rhombohedral LaAlO3 (R-3c), Si_Al–V_La center, charge -2, atom: O with 1 Si at 1.79 Å, 1 Al at 1.96 Å and 3 La at 2.52 to 2.75 Å, 1.8 Å from the defect by HSE06 ΔSCF on r2SCAN geometries (remark: such values missed their lab check) -> O 1s binding energy shift with respect to the pristine bulk 0.05 eV
amorphous Ga2O3, O atom (bonded to 3 Ga at 1.84 to 1.89 Å) (the 4th highest in coupling of 4 such), defect-free, quenched sample 5 by LAK on r2SCAN geometries (remark: such values missed their lab check; a learned potential made the glass) -> ¹⁷O NMR quadrupolar coupling parameter C_Q 3.19 MHz
amorphous In-Ga-Zn oxide (In:Ga:Zn = 2:1:1), O atom (bonded to 2 In and 1 Ga; 2.85 Å from the defect) at an O vacancy (charge 0; the missing O was bonded to 1 In, 2 Ga and 1 Zn; nearest metals Ga at 1.6 Å, Ga at 1.6 Å, In at 2.2 Å, Zn at 2.4 Å and In at 3.7 Å) by HSE06 on r2SCAN geometries (remark: such values missed their lab check; a learned potential made the glass) -> ¹⁷O NMR quadrupolar coupling parameter C_Q 4.69 MHz
reaction Ru(CH2CHCHCH2)(PhEt)(g) + 6 N2H4(g) → Ru(s) + 12 HCN(g) + 14 H2(g), PhEt: ethylbenzene by rev-vdW-DF2 (remark: this method missed its lab check, putting depositions too far uphill) -> electronic reaction energy ΔEr 14.07 eV, free energy change of the reaction at 200 °C, 1 bar of each gas -2.52 eV, free energy change of the reaction at 300 °C, 1 bar of each gas -5.18 eV, free energy change of the reaction at 400 °C, 1 bar of each gas -7.88 eV
β-Si3N4 (P63/m), C_Si–V_N center, on the N site with 3 Si neighbours at a mean 1.73 Å, net spin 1 μB at charge 0 and 0 μB at charge -1, in a metastable form at charge -1 by r2SCAN + one-dimensional multiphonon theory with HSE06 coupling (remark: depends on where the coupling is taken; such values missed their lab check badly, and real capture can be far faster) -> electron capture cross section by direct multiphonon emission at 300 K for the defect in charge state 0 1.6e-14 cm²
Ir(C5H7O2)(CO)2 adsorbed on Ir(211) with 2.2 preadsorbed B per nm², 1.82 nm² cell, acac: acetylacetonate by RPBE//rev-vdW-DF2 (remark: the same calculation in rev-vdW-DF2 missed its lab check on clean surfaces; it binds differently on the clean surface) -> change in adsorption energy relative to the clean surface (positive = weaker binding) 0.15 eV
chlorinated monoclinic HfO2(-111), with 9.2 Cl per nm², reaction Hf(OiPr)4* → Hf vacancy + Hf(OiPr)4(g) at a top Hf atom (originally bonded to 4 O and 3 Cl), 1.31 nm² cell by rev-vdW-DF2//r2SCAN+rVV10 (remark: not checked against measurements; a state may be metastable; includes the strain of a crowded layer; may include a rearrangement of the surface) -> desorption energy (E_des) of the etch product 1.81 eV
elementary step SiF3I* → SiF3* + I* at the Co/Si-terminated (110) surface of CoSi2 by harmonic transition-state theory on RPBE//rev-vdW-DF2 (remark: the reactant is unbound in this method, so this means little) -> log10(k1/s⁻¹), forward step, T = 200 °C 7.2, log10(k1/s⁻¹), forward step, T = 300 °C 8.1, log10(k1/s⁻¹), forward step, T = 400 °C 8.8
reaction Rh(EtCp)(chd)* + H* → Rh(chd)* + EtCpH* on Rh(211) precovered with 11.2 H per nm², 1.78 nm² cell, EtCpH: 1-ethylcyclopentadiene, chd: 1,3-cyclohexadiene by r2SCAN+rVV10//rev-vdW-DF2 (remark: the same calculation in rev-vdW-DF2 missed its lab check on clean surfaces' barriers; the clean surface's value is doubtful; an earlier saddle may be higher; the slab's lower magnetic state isn't used; it binds differently on the clean surface; the clean surface's cell may differ in width) -> ETS(covered) − ETS(clean), both relative to the gas phase -1.42 eV
reaction CH3CHCH2* → CH2CHCH2* + H* on Si-terminated PtSi(011) (axes b < a < c) precovered with 12.7 Pt per nm², 1.58 nm² cell by rev-vdW-DF2 (remark: this method missed its lab check on clean surfaces' barriers; the layer has a lower arrangement that the search missed; the surface itself rearranges; counts from the reactant's rearranged layer; the layer is metastable) -> saddle-point energy with respect to the gaseous reactant -0.62 eV
adsorbed Ni monomer on the clean (001) surface of beta-Mo2N by rev-vdW-DF2 (remark: the same calculation in r2SCAN+rVV10 missed its lab check on barriers) -> hopping barrier along the easiest diffusion direction 0.942 eV, ΔE_hop, second easiest direction 0.955 eV
SiH3SiHSiH3 adsorbed on Si-terminated C54-TiSi2(111) precovered with 4.4 CH3CH(CH3)O per nm², 1.36 nm² cell by optB88-vdW//rev-vdW-DF2 (remark: the same calculation in rev-vdW-DF2 missed its lab check on clean surfaces; the surface itself rearranges; an adsorbed state may be short-lived; the layer has a lower arrangement that the search missed; the search may have missed a lower arrangement of the layer) -> reaction energy of formation from gaseous SiH4 and gaseous H2 1.47 eV, change in adsorption energy relative to the clean surface (positive = weaker binding) 2.17 eV